3C-SiC (F-43m) with Se on 6.25% of the C sites (3.0×10²¹ cm⁻³), periodic array of neutral dopants, at the undoped r2SCAN lattice; r²SCAN (remark: not checked against measurements); SOC-induced change in E_F − E_CBM (undoped host, rigid-band approximation, same electron concentration) 0.000 eV
MoCp2Cl2 adsorbed on Mo(110) precovered with 9.1 CO per nm², 1.75 nm² cell; rev-vdW-DF2 (remark: an adsorbed state may be short-lived); closest Cl(ads)–Mo(surf) contact 2.53 Å; maximum Mo–C bond distance in the adsorbate 2.39 Å; longest C–C bond in the adsorbed species 1.44 Å; maximum Mo–Cl bond distance in the adsorbate 2.63 Å
Ga vacancy (V_Ga) near the heterojunction of pseudomorphic Al0.25Ga0.75N with GaN(0001), 4.2 Å into the Al0.25Ga0.75N from interface 1, the Ga face, (0001), of GaN against Al0.25Ga0.75N, at a site bonded to 4 N; HSE (remark: one site in one model; a metastable level; the defect moves or rebonds away from this site; not converged with the cell's size; this method missed its lab check; includes rebonding); defect level above the GaN VBM for a change of charge from +3 to +2 with atoms frozen in the initial-state geometry 2.14 eV; relaxation energy after the vertical transition from charge +3 to +2 1.08 eV; defect level above the GaN VBM for a change of charge from +2 to +3 with atoms frozen in the initial-state geometry -0.06 eV; relaxation energy after the vertical transition from charge +2 to +3 1.12 eV; 1D configuration coordinate offset ΔQ, charge states +3/+2 4.2 amu^½ Å
Co [P63/mmc, hexagonal], in uniaxial strain normal to (10-10), lateral lattice held; GGA-PBEsol; minimum eigenvalue of the acoustic tensor at 12% tensile strain 3.4 GPa
Pca2₁ Hf0.5Zr0.5O2:N (3.12% anion-site substitution, 1.56% of O sites vacant for charge compensation), (001) film at -2% biaxial strain, one quasi-random Hf16Zr16O61N2 cell, lowest unconstrained path found for polarization reversal in 32 formula units; r2SCAN+rVV10 (remark: not checked against measurements; the path passes a structure below both polar states); transition-state energy for polarization switching, relative to the initial polar state 40.3 meV per formula unit
alpha-Al2O3, N(O)–Ca(Al) complex, charge -1, spin 1/2, about C1 symmetry, nucleus: Ca with 5 O at 2.07 to 2.29 Å and 1 N at 2.31 Å, part of the defect, 2.31 Å from the atom with the most spin; DD-PBE0 on HSE06 geometries (remark: the isotropic part lacks core polarization); isotropic ⁴³Ca hyperfine coupling a -17.4 MHz; anisotropic ⁴³Ca hyperfine constant b (A∥ = a + 2b) -4.39 MHz
intermediate complex on the reactant side of the transition state for the gas-phase insertion MoBr4 + SiF2 → Mo(SiBrF2)Br3, triplet; ωB97M-V//ωB97X-D3(BJ) (remark: not checked against measurements); H(298 K) − ΣH(free reactants, 298 K) -23.2 kJ/mol
β-Si3N4 [P63/m, hexagonal], O(N)–Hf(Si) complex, charge 0, spin 1/2, on the N site with 3 Si at a mean 1.73 Å, about Cs symmetry, nucleus: N with 3 Si at 1.73 to 1.75 Å, 3.21 Å from the atom with the most spin; HSE (remark: this charge is never the stable one); ¹⁴N A-tensor eigenvalue of smallest magnitude 18.7 MHz; principal component of A(¹⁴N) with the second-largest magnitude 18.9 MHz; ¹⁴N hyperfine A-tensor eigenvalue with the largest absolute value 22.4 MHz; part of the ¹⁴N hyperfine constant a_iso due to core-electron spin polarization -0.60 MHz